First-principles data

When BaSrNH in R-3m, #166 is calculated with r2SCAN+rVV10, the volume is 21.1 Å³/atom.
We ran hybrid DFT (HSE06) on the potassium cadmium phosphide K4CdP2 in R-3m, #166 and found that its calculated bandgap energy is 1.52 eV.
When TaSeF3 in Imm2 is calculated with r2SCAN+rVV10, the magnetization M is 0.00 Bohr magnetons per atom.
When SiCN in Pbcn is calculated with r2SCAN+rVV10, the calculated Kane energy at the minimum direct band gap is 2.40 eV.
When zinc-blende CdSe in F-43m, #216 (temperature: 300, grain: 50) is calculated with Boltzmann equation in r2SCAN+rVV10, the average κL at 300 K (BTE, r2SCAN) is 6.99 W m⁻¹ K⁻¹, the worst-direction phonon thermal conductivity kph at 300 K (Boltzmann transport, r2SCAN) is 6.99 W m⁻¹ K⁻¹, the highest-to-lowest directional ratio of lattice thermal conductivity κl at 300 K obtained by solving the BTE with r2SCAN force constants is 1.00, the mean fractional phonon linewidth at T = 300 K from r²SCAN Boltzmann transport calculations is 2.6 %, the off-diagonal share of the lattice thermal conductivity at 300 K from r2SCAN Boltzmann transport is 2 % and the lattice part of the thermal conductivity at 50 nm grain size and 300 K calculated with dispersion-inclusive r²SCAN is 2.6 W m⁻¹ K⁻¹. When CdSe (P63mc) is measured, the thermal conductivity is 0.063 W/(cm K) (300 K).
When TiBeC in P63/mmc is calculated with DFT (r2SCAN), the enthalpy of formation is -0.63 eV per atom.
We ran DFT (PBEsol) on MoBeB in P-6m2 and found that its electron-phonon resistivity at 300 K along the direction of highest conductivity is 6.47 μΩ cm, its resistivity anisotropy ρ_max/ρ_min is 1.52, its Ziman resistivity ρe-ph at T = 77 K is 0.69 μΩ cm, its temperature coefficient of resistivity (TCR) due to electron-phonon scattering at 300 K is 0.434 % per K, its τ_Drude(300 K) is 16.7 fs and its unscreened plasma energy ħω_p calculated with the PBEsol functional is 5.92 eV.
We ran DFT (r2SCAN) on the lithium magnesium sulfide Li2Mg2S3 in Imm2, #44 and found that its enthalpy of formation is -1.55 eV per atom.
We ran DFT (PBEsol) on the actinium aluminum silicide AcAlSi in I4_1md, #109 and found that its electron-phonon resistivity at 300 K along the direction of highest conductivity is 33.36 μΩ cm, its resistivity anisotropy ρ_max/ρ_min is 1.37, its Ziman resistivity ρe-ph at T = 77 K is 4.95 μΩ cm, its temperature coefficient of resistivity (TCR) due to electron-phonon scattering at 300 K is 0.38 % per K, its τ_Drude(300 K) is 44.5 fs and its unscreened plasma energy ħω_p calculated with the PBEsol functional is 1.73 eV.
When TlDyP2Se6 in P2_1, #4 is calculated with r2SCAN+rVV10, the crystal density is 5.81 g cm⁻³ and the signed distance to the hull of all other phases (positive above) is -44 meV/atom.
We ran r2SCAN+rVV10 on Sn3Te2I2 in R-3m and found that its conduction-band effective mass is 0.30 m_0.
We ran r2SCAN, harmonic on the lanthanum iridium germanide LaIr2Ge2 in I4/mmm, #139 (element: Ge) and found that its r2SCAN frequency of the lowest optical mode at Γ (negative values denote imaginary frequencies) is 104 1/cm, its frequency of the top phonon branch at Γ at the r2SCAN level, ignoring LO-TO splitting is 257 1/cm, its r2SCAN minimum phonon frequency ω_min over cell-doubling modes (< 0 if imaginary) is 64 1/cm, its r2SCAN most negative phonon frequency (0 if no imaginary modes) is 0 1/cm, its highest r2SCAN phonon frequency is 257 1/cm and its average phonon frequency (r2SCAN) is 152 1/cm.
We ran DFT (r2SCAN) on the magnesium aluminum sulfide MgAl2S4 in R-3m, #166 and found that its enthalpy of formation is -1.37 eV per atom.
When GaBr2O4(ClO2) in P1, #1 is calculated with DFT (r2SCAN), the volume is 18.2 Å³/atom.
We ran DFT (r2SCAN) on RbKTeO3 in P-3 and found that its magnetization M is 0.00 Bohr magnetons per atom.
When intermetallic LuTh2Al6 in P6/mmm, #191 is calculated with DFT (PBE), the magnetization M is 0.00 Bohr magnetons per atom.
We ran DFT (r2SCAN) on the lanthanum manganese copper germanide LaMnCuGe2 in P4/nmm, #129 and found that its net transport spin polarization along the majority-spin direction is 0.0 %, its minimum plasma energy ħω_p over all directions is 1.29 eV, its plasma frequency maximized over polarization directions is 2.51 eV, its ρλ is 33.5 10⁻¹⁶ Ω m², its ρλ figure of merit along the optimum axis is 25.5 10⁻¹⁶ Ω m² and its resistivity × electron MFP, worst axis is 90.1 10⁻¹⁶ Ω m².
When the lutetium yttrium telluride LuYTe6 in Amm2, #38 is calculated with r2SCAN+rVV10, the crystal density is 7.23 g cm⁻³, the signed distance to the hull of all other phases (positive above) is 16 meV/atom, the cohesive energy of the solid is 4.00 eV per atom and the Fermi-level density of states is 0.21 per eV per atom.
We ran Boltzmann equation in PET-MAD (on a structure that the potential relaxed and DFT didn't) on half-Heusler YNiBi (temperature: 300) and found that its isotropic average of the lattice thermal conductivity κl at 300 K from MLP-based BTE calculations is 6.60 W m⁻¹ K⁻¹, its κph at 300 K along the most thermally conductive direction, from the BTE using a machine learning potential (MLP) is 6.60 W m⁻¹ K⁻¹, its lattice thermal conductivity along the least conductive direction at 300 K (BTE, machine-learned potential) is 6.60 W m⁻¹ K⁻¹, its ratio of κL along the most conductive direction to that along the least conductive at 300 K (Boltzmann transport, ML interatomic potential) is 1.00, its average lattice thermal conductivity without isotope scattering at 300 K from the Boltzmann transport equation with a machine-learned interatomic potential is 6.60 W m⁻¹ K⁻¹ and its average phonon broadening relative to mode frequency at 300 K from the BTE with a machine-learning force field is 0.8 %.
We ran DFT (r2SCAN) on Ca2TiGeO6 in P2_1/m, #11 and found that its magnetization M is 0.00 Bohr magnetons per atom.
When the barium magnesium gallium nitride BaMg2Ga2N4 in P4/m, #83 (temperature: 300) is calculated with DFT (r2SCAN), the maximum directional lattice thermal conductivity at 300 K from the Boltzmann transport equation with r2SCAN is 12.31 W m⁻¹ K⁻¹, the lattice contribution to the thermal conductivity at 300 K (directional average, single isotope per element, r2SCAN + BTE) is 7.78 W m⁻¹ K⁻¹, the fractional four-phonon contribution to the inverse lifetime of heat-carrying phonons at 300 K from Boltzmann transport theory at the r2SCAN level is 6 % and the MFP below which phonons contribute 50% of κ_lat at 300 K (r²SCAN, BTE) is 55.1 nm.
When intermetallic ThPdPb in P-62m, #189 is calculated with r2SCAN+rVV10, the enthalpy of formation is -0.67 eV per atom.
When BaSbO2Cl in Cmcm is calculated with HSE06+D3, the calculated minimum direct energy gap is 4.07 eV, the crystal density is 5.43 g cm⁻³ and the signed distance to the hull of all other phases (positive above) is -50 meV/atom.
We ran r2SCAN+D4 on chalcostibite-type CuSbSe2 and found that its enthalpy of formation is -0.16 eV per atom. When it is measured, the formation enthalpy is -98.5 kJ/mol (298 K, EMF).